Calculated properties

| Crystal | Symmetry | Theory | Energy of formation [eV per atom] |
|---|---|---|---|
| TaW2Si6 | C222, no. 21 | DFT-r2SCAN | -0.30 |
| Tl2Pb2ZrO5 | C2/m, no. 12 | r2SCANh | -1.76 |